Computed values

| formula | system | theory | remark | ⁷¹Ga quadrupole coupling C_Q (eQV_zz/h) [MHz] |
|---|---|---|---|---|
| a-InGaO (In:Ga = 1:2) | Ga atom (bonded to 4 O at 1.85 to 1.88 Å), defect-free, melt-quenched sample 5 | r2SCAN with semicore states | such values missed their lab check; a learned potential made the glass | -13.2 |